Relaxed structures from a DFT study of a free-standing 0.76 nm diameter [001] nanowire of Ni2Si (Pnma); 30 atoms per repeat

They can include metastable forms, forms that only their symmetry keeps from distorting, and reference structures, such as a clean host or a free molecule. Many lattices were held, and may come from another functional.

A wire (20 Ni and 10 Si atoms), relaxed in PBEsol:
30
Lattice="7.0085 0 0 0 18.2 0 0 -9.1 15.7617" pbc="T F F"
Ni 4.992 5.437 4.722
Ni 0.458 5.362 5.119
Si 2.756 5.508 5.217
Si 6.198 3.565 5.608
Si 6.313 7.17 5.749
Ni 3.909 3.583 6.008
Ni 4.096 7.232 6.159
Ni 1.555 7.202 6.341
Ni 1.521 3.601 6.356
Ni 5.425 1.942 6.992
Ni 5.472 5.324 6.985
Si 0.656 1.79 7.382
Si 0.754 5.477 7.522
Ni 3.082 5.455 7.504
Ni 2.936 1.829 7.695
Ni 6.441 7.271 8.067
Si 4.258 3.623 8.239
Ni 6.586 3.645 8.257
Si 4.16 7.31 8.38
Ni 1.968 3.777 8.777
Ni 1.921 7.158 8.77
Ni 5.059 1.898 9.42
Ni 5.026 5.499 9.406
Ni 0.592 1.868 9.603
Ni 0.405 5.517 9.754
Si 2.809 1.93 10.013
Si 2.694 5.535 10.153
Si 6.26 3.592 10.545
Ni 3.962 3.738 10.643
Ni 1.488 3.663 11.039

A wire (20 Ni and 10 Si atoms), relaxed in r2SCAN:
30
Lattice="7.0085 0 0 0 18.2 0 0 -9.1 15.7617" pbc="T F F"
Ni 4.979 5.444 4.715
Ni 0.457 5.367 5.111
Si 2.753 5.517 5.218
Si 6.195 3.567 5.589
Si 6.314 7.174 5.73
Ni 3.907 3.58 6.009
Ni 4.105 7.242 6.166
Ni 1.549 7.212 6.333
Ni 1.515 3.608 6.355
Ni 5.438 1.944 6.987
Ni 5.483 5.316 6.975
Si 0.659 1.791 7.375
Si 0.756 5.487 7.522
Ni 3.086 5.457 7.5
Ni 2.924 1.818 7.718
Ni 6.428 7.282 8.044
Si 4.26 3.613 8.239
Ni 6.591 3.643 8.262
Si 4.163 7.309 8.386
Ni 1.979 3.784 8.787
Ni 1.934 7.156 8.775
Ni 5.054 1.888 9.428
Ni 5.019 5.492 9.406
Ni 0.6 1.858 9.596
Ni 0.403 5.52 9.752
Si 2.81 1.926 10.032
Si 2.69 5.533 10.172
Si 6.258 3.583 10.544
Ni 3.962 3.733 10.65
Ni 1.475 3.656 11.047

A wire (20 Ni and 10 Si atoms, net moment 2.6 μB), relaxed in r2SCAN:
30
Lattice="7.0085 0 0 0 18.2 0 0 -9.1 15.7617" pbc="T F F"
Ni 4.997 5.439 4.711
Ni 0.468 5.364 5.115
Si 2.766 5.517 5.227
Si 6.197 3.568 5.586
Si 6.321 7.176 5.721
Ni 3.908 3.58 6.013
Ni 4.11 7.24 6.17
Ni 1.551 7.21 6.338
Ni 1.523 3.607 6.354
Ni 5.433 1.938 6.98
Ni 5.46 5.326 6.979
Si 0.652 1.788 7.368
Si 0.742 5.489 7.518
Ni 3.073 5.458 7.518
Ni 2.92 1.815 7.724
Ni 6.424 7.285 8.038
Si 4.247 3.611 8.244
Ni 6.578 3.642 8.244
Si 4.157 7.312 8.394
Ni 1.956 3.774 8.783
Ni 1.929 7.162 8.781
Ni 5.055 1.89 9.423
Ni 5.027 5.493 9.408
Ni 0.606 1.86 9.592
Ni 0.404 5.52 9.749
Si 2.817 1.924 10.04
Si 2.692 5.532 10.176
Si 6.27 3.583 10.535
Ni 3.972 3.736 10.647
Ni 1.493 3.661 11.051
